## Pd substituting for one Nb atom at a depth of 3.3 Å in Si-terminated NbSi2(10-12)
rev-vdW-DF2 results
remark: this method missed its lab check on pure metals
formation energy of substitutional Pd on the Nb site (referenced to the elemental solids): 1.35 eV
impurity segregation energy, E(this site) − E(same site type 4.1 Å deep): -0.38 eV

## aqueous cleavage of the Si-As bond of SiH2(OH)-AsH2 (a cluster model of arsenic-doped silicon) by F⁻ with NH4⁺, associative reaction path, 1 M etchant as a preformed complex, 3 added explicit waters
LC-ωPBE-D3(BJ)/SMD//B3LYP-D4 results
remark: this method missed its lab check
Δ‡G at 25 °C (greatest increase from the reactants or any preceding local minimum): 44.7 kJ/mol
common logarithm of the transition-state theory (TST) rate per bond per second with 1 molar pre-associated etchant at 25 °C: 5.0

## wurtzite GaN, Mn–vacancy complex (Mn_Ga–Va_Ga), ground-state structure at each charge state q
r2SCAN results
remark: the spin is unsure; not checked against measurements
minimum eigenvalue of the elastic dipole tensor P(q = -1), electron chemical potential at the VBM (positive for a defect that expands the host): -2.4 eV
elastic dipole P_mid (intermediate eigenvalue, positive for outward expansion of the crystal), charge -1, EF = VBM: 2.2 eV
largest principal elastic dipole component, q = -1, Fermi level referenced to and set at the VBM (positive sign for lattice dilation): 6.0 eV

## splitting of surface-bound Ta(CH3)2Cl2 into surface-bound Ta(CH3)Cl2 and CH3 on the nitrogen-terminated (10-11) face of the epsilon phase of TaN
harmonic transition-state theory on RPBE//rev-vdW-DF2 results
remark: an earlier saddle may be higher
log10(kf/s⁻¹) at 200 °C: 12.5
log10(kf/s⁻¹) at 300 °C: 12.8
log10(kf/s⁻¹) at 400 °C: 13.0
log₁₀(k_−1/s⁻¹), reverse step, per site with θ = 1 for each reacting adsorbate, T = 300 °C: 2.7

## alpha-Al2O3, Hf–Hf complex (Hf_Al–Hf_Al), charge 0, spin 1, about Ci symmetry, nucleus: O with 3 Al at 1.83 to 1.98 Å and 1 Hf at 2.08 Å, 2.08 Å from the atom with the most spin, mean of 2 alike
HSE06 results
remark: the ground state is unsure
¹⁷O principal hyperfine coupling constant (smallest in magnitude): -1.51 MHz
¹⁷O principal hyperfine coupling constant (middle by magnitude): -3.33 MHz
¹⁷O A-tensor eigenvalue of largest magnitude: -5.60 MHz
A_iso^core(¹⁷O): 1.01 MHz

## Ga7AlAs8 in F-43m, no. 216, Er-on-Al substitution (Er_Al), alloy with an ordered atomic arrangement
HSE06 results
shortest Er–As bond length, q = 0: 2.69 Å
off-center displacement of Er (charge state 0): 0.11 Å

## Cu in Fm-3m, no. 225, (100) cleavage through a layer of substitutional Zr on Cu sites, 1 Zr per 4 primitive in-plane unit cells (planar density 3.92 × 10¹⁴ cm⁻²), electrically neutral cell, fracture plane between layers initially 1.79 Å apart
RPBE on rescaled r2SCAN geometries results
remark: the same calculation in r2SCAN missed its lab check
change in relaxed ideal work of fracture per Zr atom (energy at the new surface minus that in the bulk, negative if embrittling): -0.09 eV
relative change in relaxed work of separation with respect to the pure crystal: -2.1 %

## β-Si3N4, interstitial Rh (Rh_i), charge +2, spin 1/2, about Ci symmetry, nucleus: Rh with 6 N at 2.29 to 2.49 Å, part of the defect and with the most spin
DD-PBE0 on HSE06 geometries results
remark: transition-metal guests' couplings missed their lab check; the orbital term is left out, and may be large
¹⁰³Rh isotropic hyperfine coupling constant A_iso: 47.6 MHz
anisotropic ¹⁰³Rh hyperfine constant b (A∥ = a + 2b): -20.5 MHz

## CoAl in Pm-3m, no. 221, Br bound to the Al vacancy, Br coordination: 8 Co + 6 Al
PBEsol on rescaled r2SCAN geometries results
remark: not checked against measurements; run without spin, though r2SCAN would give the crystal moments; the small cell strains the interstitial, raising its energy
vacancy trapping energy of interstitial bromine neglecting zero-point energy (positive when trapping is favorable): 7.53 eV
trapping energy of interstitial bromine at the vacancy (positive if trapping is favourable, including r2SCAN zero-point energy): 7.57 eV

## polar Pca2_1 Hf0.5Zr0.5O2(001) slab between the N faces of two TiN(111) electrodes shorted together, 8 cation layers thick, ordered alloy, rock-salt TiN strained to match the film, abrupt interfaces, single domain, polarization referenced to cubic fluorite, 1/2 extra H per outermost cation at the top interface, polarization pointing toward that interface
RPBE on r2SCAN+rVV10 geometries results
remark: not checked against measurements; an electrode reconstructed
out-of-plane electric field in the film (negative when opposite to the polarization): 7.2 MV/cm

## initially clean amorphous HfO2 after adsorption of 5.0 HBr/nm², removal of one surface atom as H2O(g), A = 1.20 nm² per surface cell
HSE06//r2SCAN+rVV10 results
remark: not checked against measurements; a rebuilt layer, which a real surface needn't reach; an upper bound; one patch of a glass that a learned potential made
E_removal (easiest site found, any ligands from the surface): 1.23 eV

## alpha-quartz SiO2, B–K complex (B_Si–K_i), charge state 0
r2SCAN results
net Bader charge of one oxygen atom located 3.2 Å from the centre of the defect: -1.63 e
net Bader charge of one silicon atom located 3.3 Å from the centre of the defect: 3.23 e
net Bader charge of one oxygen atom located 3.3 Å from the centre of the defect: -1.62 e
net Bader charge of one oxygen atom located 3.7 Å from the centre of the defect: -1.63 e
net Bader charge of one silicon atom located 3.9 Å from the centre of the defect: 3.23 e
net Bader charge of one silicon atom located 4.0 Å from the centre of the defect: 3.23 e

## Si(100)-(2×1) with 0.5 ML NH2 and 0.5 ML H (one of each on every dimer, NH2 all on one side of the row), band of the C-C stretch of CH3 bonded to C (mixed with the rock of CH3 bonded to C; the higher in wavenumber of 2 such; one mode per cell) at the reacting site after the step N-H* + Hf(NEtMe)4 → N-Hf(NEtMe)3* + HNEtMe, A_cell = 1.2 nm²
PBEsol results
remark: the product may have lower forms
average length of the bonds undergoing the stretching vibration: 1.527 Å

## intermediate complex in the gas-phase protolytic reaction between SiCl(NH2)3 and NH3 forming Si(NH2)4 and HCl, singlet electronic state, H still bonded to N and Si newly bonded to N, no other reacting bonds present
PBE0-D3(BJ)//ωB97X-D3(BJ) results
remark: not checked against measurements
H_rel (298 K, separated reactants as zero): -2.0 kJ/mol

## gas-phase conversion of Sn(CH3)4 to Sn(SiH3)(CH3)3 via silylation by Si2H6 with release of SiH3CH3
transition-state theory with Eckart tunneling on ωB97M-V//ωB97X-D3(BJ) results
remark: not checked against measurements
log10 k at 100 °C (high-pressure limit, k in cm³ molecule⁻¹ s⁻¹): -53.8
log10 k at 200 °C (high-pressure limit, k in cm³ molecule⁻¹ s⁻¹): -45.5
log10 k at 300 °C (high-pressure limit, k in cm³ molecule⁻¹ s⁻¹): -40.1
log10 k at 400 °C (high-pressure limit, k in cm³ molecule⁻¹ s⁻¹): -36.3

## Re diffusion along the Σ7 (21-30)[0001] symmetric tilt grain boundary in hcp Ru
RPBE results
remark: the same calculation in r2SCAN missed its lab check
energy change on segregation from the lowest-energy site in bulk Ru (negative if energetically favourable): -0.13 eV